First-principles data

At the r2SCAN level, t-Na3SbS4 shows a powder SHG coefficient of 11.9 pm/V, a max. d_SHG (all polarizations parallel) of 16.3 pm/V and a Miller's delta of 0.339 pm/V.
At the r2SCAN + SOC level, electrons in SrBr2·H2O (Pnma) shows a Seebeck coefficient S at T = 900 K and doping concentration 1e+18 cm⁻³ of -498 μV/K, a Seebeck coefficient S at T = 900 K and doping concentration 1e+19 cm⁻³ of -303 μV/K and a Seebeck coefficient S at T = 900 K and doping concentration 1e+20 cm⁻³ of -136 μV/K.
At the r2SCAN level, YAsO3 (No. 160) shows a heat capacity per unit mass at constant volume and 298 K of 0.461 J/g·K.
At the HSE06 + SOC level, CuAu-ordered Ga2AsP shows a 900 K intrinsic carrier concentration of 5.9e+14 per cm³.